| crystal | symmetry | theory | remark | result |
|---|---|---|---|---|
| thallium gold chloride (TlAuCl$_{2}$) | Pa-3, #205 | DFT-r2SCAN | - | volume per atom 30.9 Å³/atom |
| intermetallic BaNi$_{2}$Al$_{9}$ | P6/mmm, #191 | DFT-r2SCAN | - | magnetization M 0.00 Bohr magnetons per atom |
| Hf5Pd3 | P63/mcm | DFT-r2SCAN | - | magnetization M 0.00 Bohr magnetons per atom |
| lithium palladium hydride (LiPd$_{2}$H$_{2}$) | P-3m1, #164 | DFT-PBEsol | - | formation enthalpy -0.36 eV per atom |
| potassium copper fluoride (KCu$_{2}$F$_{6}$) | Ima2, #46 | DFT-r2SCAN | - | current spin polarization along the optimal direction 0.0 %; maximum altermagnetic splitting ΔE$_{max}$ 0.00 eV; mean altermagnetic band splitting 0.000 eV; stabilization energy of the best altermagnetic state over the best non-altermagnetic state -7.1 meV per magnetic atom |
| IrSeI | P3m1, #156 | r²SCAN+rVV10 | - | calculated band-gap energy 0.54 eV |
| lithium platinum oxide (Li$_{4}$PtO$_{4}$) | C2/m, #12 | DFT-r2SCAN | - | volume per atom 10.0 Å³/atom |
| As1 Br1 Cd2 | P4̄m2, no. 115 | DFT-r2SCAN | - | density 5.09 g/cm3; energy relative to competing phases 29 meV atom⁻¹; E$_{coh}$ 2.07 eV per atom |
| intermetallic BaRh$_{2}$Pb$_{3}$ | P6/mmm, #191 | DFT-r2SCAN | - | magnetization M 0.00 Bohr magnetons per atom |
| potassium tantalum tungsten nitride (KTaWN$_{4}$) | I-4, #82 | r²SCAN+rVV10 | - | shear modulus G 11 GPa; E 30 GPa |
| H$_{3}$IO$_{2}$ | P-1, #2 | r²SCAN+D4 | - | static dielectric constant 5.2 |
| erbium sulfide (ErS$_{2}$) | P2$_{1}$/c, #14 | DFT-r2SCAN | 4f moments left out | magnetization M 0.00 Bohr magnetons per atom |